Calculated properties

Task: estimate the PBEsol result for Fe [#229] (shear plane (112), shear direction [-1-11], remaining stresses zero).
Answer: cell magnetic moment M_tot (1 atoms, 17.5% shear strain) 2.18 μ_B, cell magnetic moment M_tot (1 atoms, 19% shear strain) 2.18 μ_B, cell magnetic moment M_tot (1 atoms, 21% shear strain) 2.19 μ_B and cell magnetic moment M_tot (1 atoms, 24.5% shear strain) 2.21 μ_B

Task: estimate the PBEsol result for Co [#194] ([2-1-10] tensile test at a constant confining pressure of 8 GPa, other stresses relaxed, stress and strain measured from the hydrostatically compressed state).
Answer: μ_tot (per 2-atom cell, 0% tensile strain) 3.1 μ_B, μ_tot (per 2-atom cell, 1% tensile strain) 3.1 μ_B, μ_tot (per 2-atom cell, 2.5% tensile strain) 3.11 μ_B, μ_tot (per 2-atom cell, 5% tensile strain) 3.13 μ_B, μ_tot (per 2-atom cell, 6.2% tensile strain) 3.14 μ_B and μ_tot (per 2-atom cell, 7.5% tensile strain) 3.15 μ_B

Task: estimate the r2SCAN result for an ordered alloy with Ca substituting for 1 of 8 Al atoms in AlN [#186] (wurtzite structure, neutral Al7CaN8 cell of symmetry Cm, in tension along [0001], other stresses relaxed) (remark: the cell distorts with no load, and only one orientation of that was followed).
Answer: μ_tot (per 16-atom cell, 0% tensile strain) 1 μ_B, μ_tot (per 16-atom cell, 1% tensile strain) 1 μ_B, μ_tot (per 16-atom cell, 2.5% tensile strain) 1 μ_B, μ_tot (per 16-atom cell, 5% tensile strain) 1 μ_B, μ_tot (per 16-atom cell, 7.5% tensile strain) 1 μ_B and μ_tot (per 16-atom cell, 10% tensile strain) 1 μ_B